Calculated properties

We ran PBE0-D3(BJ) on the gas-phase reaction Ti(SiH3)Cl3 → TiCl3 + SiH3 and found that its Ti-Si bond length to the leaving ligand in the reactant is 2.555 Å, its total Wiberg-Mayer bond order to the leaving ligand is 0.93, its relaxed force constant of the breaking bond is 119 N/m, its net charge on the dissociating ligand in the undissociated reactant from Bader analysis is -0.09 e and its electronic bond dissociation energy without fragment relaxation is 173 kJ/mol.